{"formula": "Zn-Al compound Zn5Al7", "sg": "Pmm2, orthorhombic", "xc": "DFT-r2SCAN", "Fermi velocity (RMS average) [10⁵ m/s]": 12.50, "unscreened plasma frequency along a [eV]": 8.66, "b-axis plasma frequency [eV]": 9.28, "intraband plasma frequency for c-axis polarisation [eV]": 9.69}